Computed values

## amorphous InGaZnO4, O atom (bonded to 1 In, 2 Ga and 1 Zn at 1.86 to 2.33 Å), defect-free, quenched sample 4
r²SCAN results
remark: such values missed their lab check; a learned potential made the glass
¹⁷O quadrupolar coupling constant C_Q: 3.16 MHz
quadrupole asymmetry parameter η: 0.64